DFT results

Within non-SCC DFTB (tight binding), 2H-SiC (initialized in the wurtzite phase) is found to have a structural energy difference relative to the P3m1 form of 9.37 meV/atom.